Calculated properties

Y-doped InGaZnO4 (R3m, 11.1% of In sites substituted, 1.4×10²¹ cm⁻³), Ga and Zn ordered into separate layers, periodic impurities in the neutral charge state, lattice vectors from r2SCAN before doping, SOC off by LAK on r2SCAN geometries (remark: not checked against measurements) => number of free carriers per dopant atom in the host bands 0.00
sapphire (aluminum oxide), substitutional Hf impurity at the Al site neighboring the O vacancy, charge -1, spin 1, about C1 symmetry, nucleus: Al with 5 O at 1.88 to 2.02 Å, 3.02 Å from the atom with the most spin by PBEsol on HSE06 geometries (remark: the ground state is unsure) => ²⁷Al quadrupolar coupling constant -5.05 MHz, spin density integrated over the atom's Voronoi cell 0.105 electrons
a free-standing (111) film of 5 cation layers cut from cubic P-43m ZrO2, at -4.5% biaxial strain, bare, held to its symmetry by PBEsol on r2SCAN+rVV10 geometries (remark: not checked against measurements) => energy of the equally strained parent crystal relative to the unstrained bulk monoclinic (P21/c) phase 189.6 meV per cation
a-In-Zn-O (cation ratio In:Zn = 1:1), Zn atom (bonded to 4 O; 2.87 Å from the defect) at interstitial H (charge -1; as H on metal; nearest metals Zn at 1.7 Å, In at 1.9 Å, Zn at 2.9 Å, Zn at 3.3 Å and Zn at 3.4 Å) by HSE06 on r2SCAN geometries (remark: such values missed their lab check; a learned potential made the glass; usually not the lowest form at this charge; includes a lasting rearrangement of the glass) => C_Q (e²qQ/h) of ⁶⁷Zn -20.3 MHz
amorphous phase of Ga2O3, reaction Ga-O + H2S → Ga-SH + H-O of one molecule with one Ga-O bond, at one Ga–O–Ga bridge of 103° chosen for a low-energy transition state and product, scissile bond 1.79 Å, 4 O around the attacked Ga, 2 Ga around the leaving O by PBE0-D3(BJ) on r2SCAN+rVV10 geometries (remark: a learned potential made the glass) => calculated zone-center band gap of the bare supercell before adding the molecule 4.58 eV, calculated reactant-state energy gap of the cell at the Gamma point (molecule alongside) 3.87 eV
gas-phase reaction CH3CH2NCH2 → C2H5 + CH2N by RPBE//PBE0-D3(BJ) => reaction enthalpy at 298 K 264.7 kJ/mol
OH-terminated α-cristobalite SiO2(101) with 4.9 single Si-OH groups per nm², band of the Si-O stretch of O bonded to Hf and Si (mixed with the Hf-O stretch of O bonded to Hf and Si; one mode per cell) at the reacting site before the step O-HfI3* + NH3 → O-HfI2(NH2)* + HI (earlier: HfI4 binds at O-H and loses I as HI), in-plane cell area of 1.6 nm² by PBEsol => mean internuclear distance r of the bonds taking part in the stretch 1.632 Å
adsorbed H atom on Rh(211) in the presence of preadsorbed ethylcyclopentadienyl (2.2 nm⁻²), in-plane cell area 1.78 nm² by optB88-vdW//rev-vdW-DF2 (remark: the same calculation in rev-vdW-DF2 missed its lab check on clean surfaces; the search may have missed a lower arrangement of the layer; the clean surface's cell may differ in width) => ΔΔE_ads vs. clean surface (positive = weaker binding) 0.08 eV